DFT results

Ca₂AsCl (P3m1, no. 156)
functional: PBE+D3(BJ)
computed widest gap near the Fermi level: 1.726 eV
computed gap between filled and empty levels: 1.726 eV